Formula	Space group	Case	Theory	Result
Ni3PtCr	C2/m	(010) surface plane, 5.4 Å film	r2SCAN	mean NN distance 2.336 Å; film thickness (nucleus to nucleus) 3.617 Å; minimum distance between any two atoms 1.766 Å
AgYMg2	-	(110) film, about 7 Å thick, with In for the outermost Mg	PBEsol	mean NN distance 2.930 Å; z_max − z_min of the atomic positions 5.638 Å; minimum distance d_min from a substitution site to any atom in the rest of the slab 3.000 Å
SrAu2SiSe4	I222	(010) surface, 15.4 Å film	HSE06	mean NN distance 2.436 Å; film thickness (nucleus to nucleus) 14.71 Å; minimum distance between any two atoms 2.288 Å
Ta3Te2	I4/mmm	sheet, 2 layers	r2SCAN+D3(BJ)	mean NN distance 2.877 Å; z_max − z_min of the atomic positions 15.21 Å; mean interlayer distance 9.185 Å
SrScAgSSe2	Cmcm	(110) surface, 7.7 Å film	HSE06	mean NN distance 2.625 Å; film thickness (nucleus to nucleus) 8.024 Å; minimum distance between any two atoms 2.485 Å
NaTaN2	I-42d	(110) surface, 15.0 Å film	HSE06	mean NN distance 2.040 Å; film thickness (nucleus to nucleus) 13.60 Å; minimum distance between any two atoms 1.782 Å
BiMg5	R32	(10-10) surface plane, 6.4 Å film	r2SCAN	mean NN distance 3.023 Å; film thickness (nucleus to nucleus) 5.261 Å; minimum distance between any two atoms 2.970 Å
silver indium disulfide	Pmn2_1	(100) surface plane, 10.3 Å film	r2SCAN	mean NN distance 2.433 Å; film thickness (nucleus to nucleus) 9.234 Å; minimum distance between any two atoms 2.353 Å
SrTeF6	C2/m	(100) surface, 4.5 Å film	PBEsol	mean NN distance 2.114 Å; film thickness (nucleus to nucleus) 4.007 Å; minimum distance between any two atoms 2.004 Å
Sn2PdMg2	I4_1/amd	(001) surface plane, 4.9 Å film	r2SCAN	mean NN distance 2.759 Å; film thickness (nucleus to nucleus) 2.975 Å; minimum distance between any two atoms 2.750 Å
SnGe2Te6	C2/c	(110) surface plane, 8.7 Å film	r2SCAN	mean NN distance 2.630 Å; film thickness (nucleus to nucleus) 8.285 Å; minimum distance between any two atoms 2.500 Å
Co2YSi2	I4/mmm	(100) surface plane, 7.7 Å film	r2SCAN	mean NN distance 2.360 Å; film thickness (nucleus to nucleus) 6.037 Å; minimum distance between any two atoms 2.195 Å
Pt5Ni4	C2/m	(001) surface, 15.1 Å film	r2SCAN	mean NN distance 2.554 Å; film thickness (nucleus to nucleus) 13.91 Å; minimum distance between any two atoms 2.401 Å
PtSrAs	-	(11-20) film, about 11 Å thick (on the ordered crystal's own axes), with Ca for the outermost Sr	PBEsol	mean NN distance 2.630 Å; z_max − z_min of the atomic positions 8.822 Å; minimum distance d_min from a substitution site to any atom in the rest of the slab 3.073 Å
La2InGe	Amm2	(110) surface, 9.4 Å film	r2SCAN	mean NN distance 2.978 Å; film thickness (nucleus to nucleus) 7.876 Å; minimum distance between any two atoms 2.786 Å
Cs2Ge3Te5	C2/m	(010) surface plane, 8.7 Å film	r2SCAN	mean NN distance 2.898 Å; film thickness (nucleus to nucleus) 7.474 Å; minimum distance between any two atoms 2.552 Å